Calculated properties

## Cu substituting for Si at the (101) twin boundary in MnP-type NiSi, 0.99 solute atoms per nm²
PBEsol results
remark: not checked against measurements; a lower structure may exist
segregation energy from the same sort of site in bulk NiSi (negative if bound) (most stable site): -0.10 eV